First-principles data

| compound | symmetry | method | total magnetic moment per atom [μB/atom] |
|---|---|---|---|
| tetragonal CrMnSi₄ | P4/mmm | r²SCAN | 0.2 |